Simulation summary

In the lab, Co2MnGe (Fm-3m) shows a saturation moment per atom of 1.28 μB. According to r2SCAN meta-GGA, Co₂MnGe (space group Fm-3m, no. 225) has a magnetic moment of 1.3 μ_B/atom.

According to r2SCAN meta-GGA, Ag₃B₅O₉ (space group P2₁2₁2₁, no. 19) has a magnetic moment of 0.0 μ_B/atom.